HSE06@PBE predicts that cubic HfSiO4(110) surface (F-43m, #216) (11.6 Å thick layer) has an electron affinity χ of 4.2 eV.
DFT-PBEsol predicts that cubic KCsB6H6 (F-43m, #216) has a V/N of 14 Å^3/atom.
DFT-PBE gives GeSiC (P3m1) a unit cell dimension a of 3.353 Å, a lattice constant c of 8.819 Å, a D_calc of 4.361 g/cc, a mean nearest-neighbour (NN) spacing of 1.981 Å and a shortest interatomic distance d_min of 1.912 Å.
DFT (LDA) gives rhombohedral Ga2In2PAs3(11-20) surface (R3m, #160) (10.2 Å thick layer) a computed smallest valence-to-conduction band gap at the same k-point of 0.905 eV.
DFT (LDA) gives monoclinic Mo4SSeTe6 (Pm, #6) a D(E) averaged from about 0.4 eV below to about 0.4 eV above E_F of 0.366 states/eV per atom.
r2SCAN+D3(BJ) predicts that a two-dimensional crystal of monoclinic Sn2ZrS6 (C2/m, #12) (2-layer slab) has a hole effective mass (harmonic mean over directions) of 0.417 m_0.
PBE+D3(BJ) predicts that tetragonal K4OI2(100) surface (I4/mmm, #139) (13.4 Å thick layer) (remark: doubtful: it includes the strain energy of another functional's geometry) has a surface energy σ of 0.3 J/m².
DFT-PBEsol predicts that a (100) film of TiNiSi2 (about 8 Å thick (on the ordered crystal's own axes), with Nb for the outermost Ti) has a mean nearest-neighbour (NN) spacing of 2.381 Å, a z_max − z_min of the atomic positions of 6.042 Å and a substituent–host nearest-neighbor distance in the film of 2.481 Å.
SevenNet-0+D3(BJ) (machine-learned potential) gives monoclinic NbYO4(100) surface (P2_1, #4) (15.3 Å thick layer) a surface energy σ of 1.2 J/m².
DFT-PBEsol gives the (11-20) surface of Nb4C3 (R-3m) (7.8 Å film) a computed band-gap energy of 0.0 eV.
r2SCAN+rVV10 predicts that monoclinic BiSnSbTe4 (C2/m, #12) has a hole effective mass (harmonic mean over directions) of 0.150 m_0.
DFT (r2SCAN) gives orthorhombic ordered Ta0.5Nb0.5O2 (Pmmm, #47) an E_f of -2.8 eV atom⁻¹.
PW91 predicts that a (110) thin film of PtCs2Br6 (thickness ≈ 8 Å, indices referred to the ordered cell, I substituted for the outermost Br) has a valence band maximum below the vacuum level of 5.8 eV.
r2SCAN+rVV10 predicts that tetragonal WCaPbBaO6 (I-4, #82) has a hole effective mass (harmonic mean over directions) of 1.368 m_0 and a max. Γ phonon freq. (computed cell) of 828.1 cm^-1.
DFT-PBEsol gives Cu6GaSn (P-6m2) a V/N of 13 Å^3/atom.
DFT-PBEsol gives a neutral Fe interstitial in ilmenite FeTiO3 (cell size N_atoms = 40) a maximum host-atom displacement Δr_max of 0.402 Å.